According to HSE06, hexagonal KNbS2 [P6_3/mmc] has a calculated least direct gap of 1.60 eV and a calculated band gap with spin-orbit coupling of 1.28 eV.